Computed values

a single Rh adatom at a B step (with a triangular microfacet) of Ir(111) by transition-state theory on PBEsol with r²SCAN+rVV10's prefactor (remark: the same calculation in r2SCAN+rVV10 missed its lab check on barriers) => rate per path of hopping along the step's foot (25 °C) 0.27 s⁻¹, rate per path of hopping along the step's foot (100 °C) 93 s⁻¹, rate per path of hopping along the step's foot (250 °C) 74000 s⁻¹, rate per path of hopping along the step's foot (400 °C) 3e+06 s⁻¹
the reaction ZrCpCl3* + SiCl3* → ZrCpCl2* + SiCl4* on Si-terminated ZrSi2(021) (axes c < a < b) by optB88-vdW//rev-vdW-DF2 (remark: this method puts whole depositions too far uphill) => reaction energy (each species adsorbed separately) 0.68 eV
CuCl₂ (001), reaction Cu(OH)2* → Cu vacancy + Cu(OH)2(g) at a top Cu atom (originally bonded to 4 Cl), A = 1.67 nm² per surface cell by HSE06-D3(BJ)//r²SCAN+rVV10 (remark: not checked against measurements; a lower magnetic state may exist; a structure isn't fully relaxed; its electronic state is in doubt) => desorption energy of the etch product 4.28 eV
pristine Pt(111), adsorbed product of the step Pt(MeCp)Me3 → C9H15Pt* + H* (Pt(MeCp)Me3 dissociates at a C-H bond of the ring's methyl), at a coverage of 0.94/nm² by r²SCAN on r²SCAN+rVV10 geometries (remark: the program warned about the relaxation's electronic state; the product may have lower forms) => work function with the adsorbate 4.01 eV
an extra Ti atom in amorphous Si3N4, charge +1, mean over cells' lowest sites by r2SCAN (remark: a learned potential made the glass; the guest binds to a flaw of the glass in some cells) => Bader charge of Ti 1.76 e, net spin moment 1 μB
Te-doped InGaZnO₄ (R3m, 11.1% of In sites substituted, 1.4×10²¹ cm⁻³), crystal with separate Ga and Zn layers, neutral dopants in a periodic supercell, undoped r2SCAN lattice parameters, Cs site symmetry, without SOC by r2SCAN (remark: the same calculation in HSE06 missed its lab check; another form is close in energy, and other methods may prefer it) => rise of the absorption edge (undoped host with as many electrons in rigid bands) 1.350 eV, optical effective mass (undoped host with as many electrons in rigid bands) 0.467 m_e, unscreened plasma energy (undoped host with as many electrons in rigid bands) 2.01 eV
bixbyite indium sesquioxide, defect pair of gallium replacing indium and nitrogen replacing oxygen, charge 0, spin 1/2, on the In site with 6 O at a mean 2.19 Å, about C1 symmetry, nucleus: In with 5 O at 2.10 to 2.22 Å and 1 N at 2.49 Å, 2.49 Å from the atom with the most spin by HSE06 => quadrupole coupling eQVzz/h of ¹¹⁵In -129 MHz, field-gradient asymmetry η 0.59, net spin on the atom (in its Voronoi cell) 0.013 electrons, net s spin on the atom (in its PAW sphere) -0.007 electrons, net p spin on the atom (in its PAW sphere) 0.003 electrons, net d spin on the atom (in its PAW sphere) 0.012 electrons
elemental iron (#229), shear plane (123), shear direction [-1-11], remaining stresses zero by RPBE (remark: not checked against measurements; functionals differ widely for this metal) => engineering shear strain at the peak stress 14 %
a shorted capacitor of polar (Pca21) Hf0.5Zr0.5O2 (001) between N-ended TiN(111) electrodes, 8 cation planes thick, ordered alloy, rock-salt TiN strained to fit the film, abrupt single-domain model, polarization counted from cubic fluorite, with 1/2 O removed for each outermost cation at its top interface, polarized toward the top interface, at the interface that the polarization points away from by r²SCAN+rVV10 (remark: not checked against measurements; an electrode reconstructed) => areal density of contacts from the film's Zr to the electrode's Ti 5.0 per nm², shortest length of contacts from the film's Zr to the electrode's Ti 3.28 Å, mean length of contacts from the film's Zr to the electrode's Ti 3.64 Å
aqueous-phase scission of the aluminum–phosphorus bond in AlCl₂(H₂O)-PH₂ (a molecular model for AlP) by HF, pathway with the entering group first bound to the metal, at 1 M etchant with 3 more explicit waters by ωB97M-V/SMD//B3LYP-D4 (remark: this method missed its lab check; in ωB97M-V/SMD it lies below a neighboring minimum, so is no barrier from that side; includes the metal's uptake of water; the metal may hold too few waters) => Gibbs energy of the third transition state relative to the separated reactants (Al-P breaks, 25 °C) -105.1 kJ/mol
Ag (Fm-3m), Pt on Ag's site next to a vacancy of Ag, in the lowest form on its migration path by PBEsol (remark: a rival form or path lies close; this method missed its lab check) => relaxation volume -7.6 Å³
aluminium nitride, defect pair of hafnium replacing aluminum and hafnium replacing aluminum, charge +1, spin 1/2, about Cs symmetry, nucleus: Al with 4 N at 1.88 to 1.89 Å, 3.19 Å from the atom with the most spin, mean of 2 alike by HSE06 (remark: the isotropic part lacks core polarization) => isotropic ²⁷Al hyperfine coupling a 13.9 MHz, axial ²⁷Al hyperfine coupling b (A∥ = a + 2b) 0.81 MHz
amorphous In-Ga-Zn oxide (In:Ga:Zn = 3:1:2), O atom (neighbours Zn at 1.94 Å (which has 4 O), In at 2.08 Å (6 O), In at 2.21 Å (6 O), In at 2.28 Å (6 O); 2.69 Å from the defect) at interstitial H (charge -1; as H on metal; nearest metals In at 1.8 Å, Zn at 2.0 Å, Ga at 2.7 Å, In at 2.8 Å and Zn at 2.9 Å) by r2SCAN (remark: not checked against measurements; a learned potential made the glass; usually not the lowest form at this charge; includes a lasting rearrangement of the glass; without the cell's charged background, about 0.2 eV higher per unit of positive charge; with the core hole its sign may differ) => initial-state O 1s binding-energy shift (relative to its element's mean in the defect-free film) -0.45 eV, initial-state O 1s binding-energy shift (relative to the same atom without the defect) -0.36 eV
Mg diffusion in bulk Cu by r²SCAN+rVV10 (remark: the same calculation in r2SCAN missed its lab check) => activation energy including any defect formation 1.91 eV
amorphous InGaZnO_x (In/Ga/Zn molar ratio 1/1/2), O atom (neighbours Zn at 1.88 Å (which has 3 O), Zn at 1.99 Å (4 O), In at 2.25 Å (6 O), In at 2.53 Å (5 O); 2.4 Å from the defect) at an O vacancy (charge +2; the missing O was bonded to 1 Ga and 3 Zn; nearest metals Zn at 2.1 Å, Zn at 2.3 Å, Ga at 2.9 Å, Zn at 2.9 Å and Zn at 3.4 Å) by r²SCAN with half a core hole (remark: such values missed their lab check; a learned potential made the glass) => shift of the onset of the O K-edge absorption (relative to the same atom without the defect) -0.08 eV, shift of the centroid of the O K-edge absorption (relative to the same atom without the defect) -0.28 eV
low quartz (silicon(IV) oxide), defect pair of zirconium replacing silicon and an interstitial fluorine atom, charge 0, spin 1/2, about C1 symmetry, nucleus: O with 2 Si at 1.61 Å, 2.42 Å from the atom with the most spin by r²SCAN on HSE06 geometries => quadrupole coupling eQVzz/h of ¹⁷O -4.07 MHz, net spin on the atom (in its Voronoi cell) 0.057 electrons